Computed values

am-InGaZnO4, Ga atom (bonded to 5 O; 3.74 Å from the defect) at an O vacancy (charge 0; the missing O was bonded to 2 In, 1 Ga and 1 Zn; nearest metals In at 2.0 Å, In at 2.1 Å, Ga at 2.4 Å, Zn at 2.4 Å and In at 3.2 Å)
functional: r2SCAN
remark: not checked against measurements; a learned potential made the glass; with the core hole its sign may differ
initial-state Ga 1s binding-energy shift (relative to its element's mean in the defect-free film): 0.30 eV
initial-state Ga 1s binding-energy shift (relative to the same atom without the defect): -0.05 eV